{"formula": "m-HfO2", "case": "hydrogen-nitrogen pair (H_i–N_O), charge +2, on the O site with 3 Hf at 2.04 to 2.14 Å, atom: Hf with 6 O at 2.08 to 2.21 Å and 1 N at 2.27 Å, 2.3 Å from the defect", "xc": "PBEsol ΔSCF on r2SCAN geometries", "remark": "such values missed their lab check, which had only other elements; the frozen core may make Hf's shifts 10 to 20% too large", "change in hafnium 4f binding energy from its perfect-crystal value [eV]": 0.37}